DFT results

We ran LAK on YSi2 in P6/mmm (r2SCAN structure) (remark: the lattice has imaginary phonons at 295 K in one or more functionals) and found that its Sharvin conductance per unit area through the (0001) plane is 0.674 ×10¹⁵ S/m², its Sharvin conductance per unit area through the (10-10) plane is 1.02 ×10¹⁵ S/m², its Sharvin conductance per unit area through the (11-20) plane is 1.04 ×10¹⁵ S/m² and its Sharvin conductance per unit area through the (10-11) plane is 0.896 ×10¹⁵ S/m². We ran collision-limit rate theory on ωB97M-V//ωB97X-D3(BJ) on the gas-phase oxidative addition Co(CO)2(NO) + HI → CoHI(CO)2(NO) (remark: this method missed its lab check on rates; no saddle was found, and the real rate may be far lower; spin-contaminated; one step's saddle wasn't found in DFT; may be far slower at low pressure; the path may end in a higher isomer of the product) and found that its log10 of an upper bound on the high-pressure-limit rate coefficient in cm³ molecule⁻¹ s⁻¹ at 100 °C is -9.6, its log10 of an upper bound on the high-pressure-limit rate coefficient in cm³ molecule⁻¹ s⁻¹ at 200 °C is -9.5, its log10 of an upper bound on the high-pressure-limit rate coefficient in cm³ molecule⁻¹ s⁻¹ at 300 °C is -9.6 and its log10 of an upper bound on the high-pressure-limit rate coefficient in cm³ molecule⁻¹ s⁻¹ at 400 °C is -9.8. We ran scalar-relativistic r²SCAN on a free pair of neutral molybdenum and cesium atoms (lowest state found, a positive value means Cs is the positive end of the dipole) and found that its dipole moment at a separation of 0.35 Å is -4.32 D, its dipole moment at a separation of 0.4 Å is -4.17 D, its dipole moment at a separation of 0.45 Å is -3.70 D, its dipole moment at a separation of 0.5 Å is -3.38 D, its dipole moment at a separation of 0.6 Å is 1.56 D and its dipole moment at a separation of 0.7 Å is -1.31 D. When the reaction Rh(acac)(cod)(g) + 11/4 chd(g) → Rh(s) + 55/12 C6H6(g) + 2 CO(g) + 27/4 H2(g) (acac: acetylacetonate, chd: 1,3-cyclohexadiene, cod: 1,5-cyclooctadiene) is calculated with optB88-vdW//rev-vdW-DF2 (remark: this method missed its lab check, putting depositions too far uphill), the reaction energy from total electronic energies is 2.82 eV, the Gibbs free energy change at 200 °C for gaseous reactants and products each at 1 bar is -4.81 eV, the Gibbs free energy change at 300 °C for gaseous reactants and products each at 1 bar is -6.07 eV and the Gibbs free energy change at 400 °C for gaseous reactants and products each at 1 bar is -7.35 eV. We ran r²SCAN+rVV10 on the reaction AsH3(g) → AsH2* + H* (dissociative adsorption; AsH2 goes to the Ga atom and H to the Si atom) at the two atoms of one dimer (bare Si and bare Ga) on clean Si(001)-(2×1) (2.36 nm² surface cell) and found that its d(As–Ga) at the TS (bond formed) is 2.64 angstrom, its d(H–Si) at the TS (bond formed) is 1.87 angstrom, its TS bond length of the As–H bond that is cleaved is 1.72 angstrom and its minimum possible magnitude of the imaginary frequency at the saddle point is 996 cm^-1. When gaseous InMe(PH3) (name: methyl(phosphine)indium) is calculated with binary-encounter-Bethe (BEB) theory on Hartree-Fock orbitals with an ωB97M-V threshold (remark: not checked against measurements), the total electron ionization cross section at 8 eV is 0.324 Å², the total electron ionization cross section at 10 eV is 1.09 Å², the total electron ionization cross section at 12 eV is 1.97 Å², the total electron ionization cross section at 15 eV is 3.50 Å², the total electron ionization cross section at 20 eV is 6.45 Å² and the total electron ionization cross section at 30 eV is 9.97 Å². When an adlayer of atomic Ti on Si/Ti-terminated C54-TiSi2(131) (axes a < b < c) (surface cell area 1.11 nm²) is calculated with r²SCAN+rVV10//rev-vdW-DF2 (remark: not checked against measurements; the surface itself rearranges; lies above a mixture of thinner and denser layers in rev-vdW-DF2; may include the slab's own magnetism; the program warned about an electronic state), the E_form per adsorbate (mean, 5.4 nm⁻², μ_Ti = bulk Ti) is 0.26 eV and the E_form per adsorbate (mean, 7.2 nm⁻², μ_Ti = bulk Ti) is 0.21 eV. When Si in Fd-3m, no. 227 (under [210] uniaxial tensile stress) is calculated with DFT (r2SCAN), the relative change in volume ΔV/V0 under 1% tensile strain is 0.5 %, the relative change in volume ΔV/V0 under 2.5% tensile strain is 1.4 %, the relative change in volume ΔV/V0 under 5% tensile strain is 2.7 %, the relative change in volume ΔV/V0 under 7.5% tensile strain is 4.1 %, the relative change in volume ΔV/V0 under 10% tensile strain is 5.5 % and the relative change in volume ΔV/V0 under 12.5% tensile strain is 6.7 %. We ran a collision-limit estimate on ωB97M(2)//PBE0-D3(BJ) on the gas-phase reaction Co(CO)2(NO)(NCMe) → Co(CO)2(NO) + MeCN (NCMe: acetonitrile) (remark: not checked against measurements) and found that its log10 of an upper bound on the high-pressure rate constant in s⁻¹ at 200 °C is 2.4, its log10 of an upper bound on the high-pressure rate constant in s⁻¹ at 300 °C is 5.1 and its log10 of an upper bound on the high-pressure rate constant in s⁻¹ at 400 °C is 7.0. We ran B2GP-PLYP-D3(BJ)//ωB97X-D3(BJ) on the gas-phase dissociative ionization e⁻ + SnCl2(NEtMe) → SnCl2⁺ + NEtMe + 2 e⁻ (remark: not checked against measurements) and found that its thermochemical threshold Eth(0 K) is 11.04 eV. We ran rev-vdW-DF2 on CH3CCH adsorbed on tetragonal MoSi2(110) with mixed Mo/Si termination and found that its closest C(ads)–Si(surf) contact is 1.87 angstrom, its closest C(ads)–Mo(surf) contact is 2.30 angstrom, its C–H bond length in the adsorbate is 1.10 angstrom and its maximum C-C bond length within the adsorbate is 1.51 angstrom. We ran r²SCAN+rVV10 on a 3-layer stack of MoS2 in AbA BaB AbA stacking (sites lettered from the bottom, anions in capitals) (remark: not checked against measurements) and found that its Eb per interface is 22.13 meV Å⁻², its electrostatic potential difference (vacuum above minus vacuum below) is 0.0 mV and its 2D electric polarization along the upward surface normal is 0.000 pC/m. We ran r²SCAN+rVV10 on rescaled r²SCAN geometries on O migration by the interstitial mechanism in TiN in Fm-3m (remark: not checked against measurements) and found that its Em (3D diffusion, without ZPE) is 1.31 eV and its 3D diffusion barrier with r2SCAN zero-point correction is 1.26 eV. We ran DFT (r2SCAN) on the substitutional Al-P pair (both on Cu sites) in Cu in Fm-3m, no. 225 (108-site supercell, pair separation 2.71 Å, lattice-site separation 2.53 Å, 4 common host neighbors) (remark: this method missed its lab check on indium's pairs in Cu and Ag) and found that its binding energy (positive for attraction) is -0.132 eV. When the pre-reactive complex for NH3 + cyclo-(OSiH2OSiH2) → NH2SiH2OSiH2OH (gas phase) (singlet; second reactant: a molecular model of a siloxane ring of two Si; surface modeled: silica) is calculated with ωB97X-D3(BJ), the entropy relative to the separated reactants at 298 K and 1 bar is -129.5 J/(mol K) and the sum of Hirshfeld charges on the atoms of the first reactant is 0.29 e. We ran a collision-limit estimate on r²SCAN-D4//PBE0-D3(BJ) on the gas-phase reaction GeH2(OMe2) → GeH2 + Me2O (remark: not checked against measurements) and found that its log10 of an upper bound on the high-pressure rate constant in s⁻¹ at 200 °C is 8.4, its log10 of an upper bound on the high-pressure rate constant in s⁻¹ at 300 °C is 9.9 and its log10 of an upper bound on the high-pressure rate constant in s⁻¹ at 400 °C is 10.8.